{"formula": "amorphous SiO₂ with 4.1 OH/nm²", "case": "band of the rock of CH3 bonded to N (the 3rd highest in wavenumber of 3 such; 2 modes per cell) at the reacting site before the step O-H* + (O)2Hf(C5H5)(NMe2)* → (O)3Hf(C5H5)* + HNMe2 (earlier: HfCp(NMe2)3 binds at O-H and loses NMe2 as HNMe2, then the grafted group loses NMe2 as HNMe2 to another O-H), 1.5 nm² cell", "xc": "rev-vdW-DF2", "remark": "such values missed their lab check in r2SCAN+rVV10; one small patch, and a learned potential made the glass", "intensity-weighted centroid of the harmonic frequencies [cm⁻¹]": 1044}
{"formula": "β-Si₃N₄(0001) with 6.0 NH₂/nm² and 6.0 NH/nm²", "case": "band of the N-H stretch of hydrogen-bonded NH bonded to two Si (the higher in wavenumber of 2 such; one mode per cell) at the reacting site after the step N-H* + SiHCl3 → N-SiHCl2* + HCl, 1.5 nm² cell", "xc": "r²SCAN+rVV10", "remark": "such values missed their lab check in r2SCAN+rVV10; the product may have lower forms", "vibrational frequency in the harmonic approximation [cm⁻¹]": 3312, "harmonic wavenumber ν̃ of the deuterated analogue (D instead of H) [cm⁻¹]": 2420}
{"formula": "hydroxylated monoclinic HfO2(-111), with 2.3 terminal OH and 2.3 bridging OH per nm²", "case": "band of the bend of OH bonded to two Hf (the lower in wavenumber of 2 such; one mode per cell) at the reacting site before the step O-H* + GaEt3 → O-GaEt2* + C2H6, 1.3 nm² cell", "xc": "GGA-PBEsol", "remark": "such values missed their lab check in r2SCAN+rVV10", "vibrational frequency in the harmonic approximation [cm⁻¹]": 1022}
{"formula": "wurtzite GaN", "sg": "P63mc", "case": "interstitial F next to interstitial F, charge -1, Cs symmetry, local vibrational mode: the 2nd highest of 4 found about its light atoms, shared by the defect's F and F, in a phonon gap", "xc": "HSE06 at r²SCAN's lattice", "remark": "its lab check passed, but had no case like this", "vibrational frequency in the harmonic approximation [cm⁻¹]": 463}
{"formula": "(001) face of silicon (2×1 structure, rest of the surface covered with H)", "case": "band of the symmetric Si-B stretch of BH2 bonded to two Si (one mode per cell) at the reacting site after the step B2H6(g) → BH3* + BH3(g) (at the two atoms of one dimer (bare Si and bare Si)), 2.4 nm² cell", "xc": "rev-vdW-DF2", "remark": "the product may have lower forms", "vibrational frequency in the harmonic approximation [cm⁻¹]": 577}